1. N on O's site in amorphous Ga2O3, charge -1, as a nitride ion, with N bonded to Ga at 1.90 Å, Ga at 1.92 Å, Ga at 1.96 Å, Ga at 2.15 Å: r²SCAN (remark: a learned potential made the glass) highest harmonic frequency from a partial Hessian of the defect atoms only 702 1/cm, net charge on that N (Bader partitioning) -1.65 e
2. In-site-doped InP (F-43m) with 6.1×10²⁰ Si atoms per cm³ (3.12% of that sublattice), ordered doping with neutral centers, lattice parameters constrained to undoped r2SCAN+rVV10 values, excluding spin-orbit coupling: LAK on r2SCAN geometries (remark: not checked against measurements) impurity scattering potential for electrons (rms matrix element times cell volume) at q = 0.93 Å⁻¹ and 0.90 eV from the conduction band edge 220 eV Å³
3. gaseous [BMe2(OEt)]2: PBE0-D3(BJ) electric dipole moment 0.00 D, HOMO level -7.06 eV, calculated HOMO-LUMO energy gap 6.84 eV, zero-point energy (ZPE) 792.1 kJ mol⁻¹, standard absolute molar entropy, 298 K 517 J/(mol K), harmonic vibrational frequency of the most intense IR band 1102 1/cm
4. the gas-phase dissociation Cu(acac)(N2)⁺ → Cu(acac) + N2⁺, acac: acetylacetonato: ωB97M-V//ωB97X-D3(BJ) (remark: not checked against measurements) dissociation energy D_0 8.85 eV
5. L10 TiAl(111) with a flat, clean surface, lateral cell area of 111 Å²: r²SCAN relative change of the spacing between the first and second atomic layers on relaxation -0.4 %
6. H-terminated Si₀.₅Ge₀.₅(100)-(2×1) (one H per dimer atom), surface Si atom (bonded to Si and 2 Ge, and to O of the adsorbate; level with the adsorbate-free surface's top heavy atom) beside reacted EtCOOH (turned into C3H7O2 (with H from the slab, on Si)), coverage 0.82 × 10¹⁴ cm⁻²: HSE06 ΔSCF on r2SCAN+rVV10 geometries (remark: one random arrangement of the alloy; other products may be lower) Si 2p3/2 core-electron binding energy (CEBE) from the adsorbate-free substrate's vacuum level on a scale anchored to one measured line 104.83 eV, Si 2p3/2 chemical shift referenced to the substrate's own Si 2p3/2 line 0.83 eV
7. aqueous-phase Si–O bond scission in the SiO₂ cluster model Si(OSiH₃)₃-OH by HF in the presence of HCl, 3 additional explicit water molecules, 1 M preassociated etchant, associative pathway: LC-ωPBE-D3(BJ)/SMD//B3LYP-D4 (remark: this method missed its lab check) ΔG(TS5, Si-O breaking) at 25 °C relative to separated reactants 44.4 kJ mol⁻¹, Gibbs free energy of the product complex relative to the separated reactants at 25 °C 4.9 kJ mol⁻¹
8. interstitial H in amorphous In-Ga-Zn oxide (In:Ga:Zn = 1:1:4), 156-atom sample no. 5, Fermi level at the conduction band minimum, against ½H2: HISS (remark: a learned potential made the glass; not checked against measurements) defect formation energy at the lowest-energy site, q = +1 -0.74 eV, formation energy at the most stable site in charge state -1 (hydride only at charge -1) 0.24 eV